Simulation summary

PbSn2SSe2 in I4/mmm by PET-OMat-S (machine-learned potential) → bulk modulus 47 GPa
Mg7NiO8 in P4/mmm, neutral magnesium vacancy (site 1 of 4), 32-atom host supercell by DFT-PBEsol → average DOS within approximately ±0.4 eV of the Fermi level 0.369 states/eV per atom, net μ_spin per cell 0.078 μB, largest single-site spin moment (m_max) 0.038 μB
Ga4N2PAs in Pm, neutral gallium antisite on the arsenic site, vs. pure elements, 32 atoms/cell by DFT-PBEsol → formation energy E_f 0.93 eV
TaSn3S4Se4 in P2/m, neutral sulfur vacancy (next to 3 Sn), vs. pure elements, 24 atoms/cell by rVV10 → formation energy E_f 1.55 eV